DFT results

Task: estimate the r2SCAN+rVV10 result for the reaction O-H* + Sn(NMe2)4 → O-Sn(NMe2)3* + HNMe2 (first ligand exchange) on hydroxylated ZnO (wurtzite) (0001), 5.6 bridging OH/nm^2 (1.08 nm² cell) (remark: the polar slab has an unscreened field).
Answer: length of the new Sn-O bond in the product 1.94 Å

Q: What does r2SCAN+rVV10 give for the reaction O-H* + SnCl4 → O-SnCl3* + HCl (first ligand exchange) on hydroxylated rutile-SnO2(110) carrying 4.7 terminal OH nm⁻² and 4.7 bridging OH nm⁻² (1.29 nm² cell) (remark: sensitive to the slab's thickness)?
A: The length of the new Sn-O bond in the product is 2.03 Å.

Q: What does r2SCAN+rVV10 give for the reaction O-Sn(NMe2)3* + H2O → O-Sn(NMe2)2(OH)* + HNMe2 (co-reactant's ligand exchange; following O-H* + Sn(NMe2)4 → O-Sn(NMe2)3* + HNMe2; the grafted Sn is bonded to one O of the surface) on SiO2(101) surface (α-cristobalite) bearing 4.9 OH/nm² as single silanols (1.63 nm² cell)?
A: The length of the new Sn-O bond in the product is 2.02 Å and the length of the new H-O bond in the product is 0.98 Å.

Q: What does r2SCAN+rVV10 give for the reaction SnCl4 → SnCl3* + Cl* on a-Al2O3 (7.2 OH/nm²) (1.11 nm² cell) (remark: one patch of a glass that a learned potential made; other bonds change too; the slab has a lower form)?
A: The length of the new Sn-O bond in the product is 2.39 Å and the length of the new Cl-Al bond in the product is 2.15 Å.

Q: What does r2SCAN+rVV10 give for the reaction O-H* + O-Sn(NMe2)3* → (O)2Sn(NMe2)2* + HNMe2 (later ligand exchange; following O-H* + Sn(NMe2)4 → O-Sn(NMe2)3* + HNMe2; the grafted Sn is bonded to one O and one OH of the surface) on hydroxylated β-Ga2O3(010) surface (5.8 terminal OH nm⁻², 5.8 bridging OH nm⁻²) (1.37 nm² cell)?
A: The length of the new Sn-O bond in the product is 2.14 Å.

Q: What does r2SCAN+rVV10 give for the reaction O-H* + SnMe4 → O-SnMe3* + CH4 (first ligand exchange) on a-InGaZnO4 (6.9 OH/nm²) (1.16 nm² cell) (remark: one patch of a glass that a learned potential made)?
A: The length of the new Sn-O bond in the product is 2.05 Å.